Simulation summary

BiZnK₂Cs₂Sb [R3m]
functional: DFT (LDA)
E_f: -0.43 eV/atom

Ag₅Au₄ [I4/mmm]
functional: EAM (force field)
c44: 49.97 GPa
Poisson's ratio νH in the Hill approximation: 0.377
polycrystalline longitudinal sound velocity: 3.373 km s⁻¹
polycrystalline shear wave velocity: 1.499 km s⁻¹
Debye temperature derived from elastic moduli: 196.4 K

IrAsTe [P2₁3], neutral Ir_As, 48-atom cell, from the pure elements
functional: DFT-PBEsol
formation energy E_f: 3.00 eV

Ag3Cu4 [R3]
functional: DFT-HSE06
E_f: 0.08 eV/atom

AlRuNbMg [F4̄3m], neutral Ru_Al, 32-atom cell
functional: SCAN
remark: doubtful
net μ_spin per cell: 0.000 μ_B
maximum atom-resolved spin moment: 0.000 μ_B

GaInAsSb [Pmm2], neutral V_As (site 1 of 3), 24-atom cell, from the pure elements
functional: DFT (LDA)
remark: doubtful: it includes the strain energy of another functional's geometry
formation energy E_f: 2.40 eV

calcium metavanadate [C2/c], Ti_V, 1 in 8
functional: DFT-PBEsol
net μ_spin per cell: 1 μ_B
maximum atom-resolved spin moment: 0.455 μ_B

Au₃RuIr₄Ca₄ [P2/m]
functional: PET-OMat-S (machine-learned potential)
polycrystalline shear wave velocity: 1.989 km s⁻¹
Debye temperature derived from elastic moduli: 247.8 K

Ta₃C₂ [R3̄c], (101̄1) slab, 4.5 Å film
functional: DFT-r2SCAN
E_vac − EF: 3.71 eV

Zn₂Hg₂MgTe₅ [Cm], neutral Hg_Zn (site 1 of 2), 30-atom cell, from the pure elements
functional: r²SCAN+SOC
remark: doubtful: it includes the strain energy of another functional's geometry
formation energy E_f: 0.55 eV

InAlSc₂YN₅ [C2/m]
functional: DFT-r2SCAN
E_f: -1.46 eV/atom

bismuth tantalate [Pnc2], Sn_Bi, 1 in 4
functional: r²SCAN+D3(BJ)-ATM
ΔE_sub: 0.41 eV

Mo₃V₂Nb₄ [P3̄m1], (112̄0) slab, 6.7 Å film
functional: DFT-r2SCAN
E_vac − EF: 4.67 eV

Co₂Ti₂Y [I4/mmm]
functional: SevenNet-0 (machine-learned potential)
remark: doubtful: it relaxed to a cell whose proportions differ from the given one's by over 8%
c44: 35.18 GPa
Poisson's ratio νH in the Hill approximation: 0.390
polycrystalline longitudinal sound velocity: 5.273 km s⁻¹
polycrystalline shear wave velocity: 2.240 km s⁻¹
Debye temperature derived from elastic moduli: 294.0 K

YScCr2O8 [I-4m2], (100) surface, 6.9 Å film
functional: DFT-HSE06
remark: doubtful: it includes the strain energy of another functional's geometry
surface energy σ: 0.45 J m⁻²

GaMg₂ [P6₃/mmc], (0001) slab, 7.2 Å film
functional: DFT-PBEsol
surface energy σ: 0.66 J m⁻²

CdTlSb, (010)-cut slab, about 10 Å thick, with Na for the outermost Tl
functional: vdW-DF-C09
electron affinity χ: 3.22 eV

Sn₂Pb₃S₂Te₃ [Cm], (010) slab, 6.5 Å film
functional: HISS+SOC
E_vac − E_VBM: 4.66 eV

Ga₂NiHf₆ [P6̄2m]
functional: PET-OMat-S (machine-learned potential)
bulk modulus B0: 115 GPa

ZrY₂P₃ [I4/mmm], (100) slab, 9.7 Å film
functional: DFT-HSE06
near-Fermi-level density of states (DOS, window half-width ≈ 0.2 eV): 0.203 states/eV per atom

ordered Mg₀.₅Zn₁.₅Rh [P2₁/m], (010) slab, 8.1 Å film
functional: mBEEF
remark: doubtful: it includes the strain energy of another functional's geometry
surface energy σ: 1.51 J m⁻²

Co5NiSe8 [I-4m2], neutral Co vacancy (6-fold site), 28-atom cell
functional: DFT-r2SCAN
average outward breathing displacement of the defect's nearest neighbours: 0.056 angstrom
maximum change in position of a host atom: 0.091 angstrom

In₂Fe₈Zr₃Hf₃ [Cm]
functional: DFT-PBEsol
near-Fermi-level density of states (DOS, window half-width ≈ 0.4 eV): 1.070 states/eV per atom
ΔE_mix vs. R3̄m Hf₃Fe₄In and R3̄m Zr₃Fe₄In: -6.160 meV/atom

CrCu₆O₈ [Fm3̄m]
functional: DFT-PBEsol
unit cell dimension a: 8.965 angstrom